Calculated properties

Crystal  System  Functional  IAO charge on Fe [e]  Intrinsic atomic orbital charge on the bicinate ligand [e]  Average IAO charge per water ligand [e]  q_IAO(most positive H) [e]  Electron spin population at the iron centre
[Fe(C6H12NO4)(H2O)2]²⁺ complex in water  distorted octahedral, sextet, ligand bound by 2 alcohol OH, 1 amine N and 1 carboxyl O, protonated at coordinated alcohol O ×2; ligand, in any protonation state: bicinate  ωB97M-V/SMD//B3LYP-D4 with no outer waters  1.91  -0.19  0.14  0.458  4.32